Computed values

La4AgAl (P4/mmm) by vdW-DF-cx (remark: doubtful: it includes the strain energy of another functional's geometry) -> formation energy from the elements -0.2 eV atom⁻¹
monoclinic ordered W0.6Mo0.4S1.4Se0.6 (Cm) by rVV10 -> conduction-band effective mass 0.66 mₑ
Cu2NiO3 (Pmmn) by MACE-MPA-0 (machine-learned potential) (remark: not the ground state) -> cell volume per atom 10 Å³ per atom
(10-10)-oriented hexagonal niobium molybdenum silicide NbMoSi surface (P-62m), thickness t = 17.9 Å by r²SCAN+SOC -> density of states N(E) averaged over approximately E_F ± 0.2 eV 0.480 states/eV per atom
gamma-tellurium dioxide, titanium-on-tellurium substitution (Ti_Te), site fraction 1/8 by r2SCAN -> cell length a 4.507 Å, b lattice parameter 5.026 Å, c-axis lattice parameter 8.757 Å, doped-site bond distance d_avg, averaged over the 4 nearest neighbours 1.824 Å, change in cell volume per atom 3.958 %
orthorhombic W-Ru-Ni compound W4Ru3Ni (Fmmm) by r2SCAN -> cell volume per atom 14 Å³ per atom
(11-20)-oriented rhombohedral Pt-Pd-Ni compound PtPdNi2 surface (R-3m), thickness t = 6.6 Å by r2SCAN -> magnetic moment 0.6 μB/atom
copper nickel oxide CuNiO2, (100) surface slab, film thickness ~7 Å, plane indexed on the ordered lattice, Li replacing the outermost Cu atoms by PBEsol -> average distance from each atom to its closest neighbor 1.899 Å, thickness between the outermost atoms 4.550 Å, nearest-neighbor distance between a substituted site and the rest of the film 1.936 Å
(101)-oriented tetragonal Ag-Cu-Zn compound Ag4CuZn5 surface (P4/mmm), thickness t = 11.5 Å by r2SCAN -> density of states N(E) averaged over approximately E_F ± 0.2 eV 0.248 states/eV per atom
rhombohedral CrSb3SeS7 (R3m) by vdW-DF-C09 -> density of states N(E) averaged over approximately E_F ± 0.4 eV 0.304 states/eV per atom, spin polarisation in the vicinity of the Fermi level -7.46 %, highest spin magnetic moment among all atomic sites 2.208 μB
hexagonal Fe-Pt compound FePt3 (P63/mmc) by r2SCAN -> magnetic moment 1.2 μB/atom; vs measured: FePt3 (disordered, Fm-3m): saturation moment per atom 1 μB (disordered by plastic deformation, 24.9 at.% Fe)
tetragonal V-Ni compound VNi (P4/mmm) by MEAM (force field) -> cell volume per atom 12 Å³ per atom
tetragonal ordered In0.75Al0.25As (I-42m), neutral antisite arsenic on the aluminum sublattice (As_Al), vs. pure elements, 40 atoms/cell by LDA (remark: doubtful) -> ΔE_f 2.2 eV
(100)-oriented tetragonal LiMgBN2 surface (I-4m2), thickness t = 15.1 Å by r2SCAN -> computed energy band gap 2.9 eV
tetragonal Mn-Ni-Sn compound MnNi14Sn (P4/mmm), neutral vacancy on the nickel sublattice (V_Ni) (site 5 of 5), calculated in a cell of 32 atoms by PBEsol -> mean outward relaxation of the nearest neighbours around the defect -0.022 Å, maximum host-atom displacement 0.179 Å
Zn5Se3Te2 (R3m), (11-20) surface, 6.2 Å film by vdW-DF -> E_vac − E_VBM 5.5 eV